Simulation summary

r2SCAN predicts that the (0001) surface of Ta4AlC3 MAX phase has a surface energy of 2.38 J/m2.
r²SCAN+D4 gives Sb2AsSe (No. 8) a volume of 26.1 Å³/atom.
r2SCAN predicts that BaPtAl3 (No. 107) has a shear modulus of 37 GPa and a Young's modulus of 94 GPa.
r²SCAN+rVV10 predicts that Pt7AuSb16 (No. 2) has a bulk modulus of 117 GPa.
r2SCAN predicts that the (11-20) surface of Ca3Ir2 (No. 148) has a work function of 2.44 eV.
r²SCAN+rVV10 predicts that the (01-12) surface of CsNO3 (R3m) (remark: may be polar) has a surface energy of 0.30 J/m2.
r2SCAN predicts that SrAl2S4 (No. 70) has a volume of 23.5 Å³/atom.
r²SCAN+rVV10 gives SrCaBe2O4 (Pc) a computed band gap of 5.43 eV.